Si-site C near the boundary between SiO2 and polar-face 4H-SiC, 0.8 Å inside 4H-SiC from interface 1, SiO2/4H-SiC on the (0001) Si face; TASK (remark: one site in one model; a metastable level in HSE06; the same calculation in HSE06 missed its lab check); 0/-1 trap level above the valence band edge of 4H-SiC: 2.41 eV; -1/-2 trap level above the valence band edge of 4H-SiC: 2.70 eV